First-principles data

| Compound | Symmetry | Case | Method | Result |
|---|---|---|---|---|
| orthorhombic Si5GeC4 | Imm2 | +2% uniaxial deformation along [100], cell otherwise fixed | r2SCAN | DOS within ~0.2 eV of EF 0.070 states/eV per atom; E_strained − E_unstrained 4.826 meV per atom; uniaxial stress σ (positive in tension) 6.686 GPa |
| trigonal SnPt4S3Se7 | P3m1 | (0001) in-plane biaxial strain of -1.5% | HSE06+D3 | cell parameter a 3.619 Å; lattice parameter c 27.88 Å; D_calc 8.130 g/cm^3; average nearest-neighbor distance 2.480 Å; shortest Sn–neighbor distance in the first coordination shell 2.644 Å; longest Sn–neighbour distance in the first coordination sphere 2.653 Å |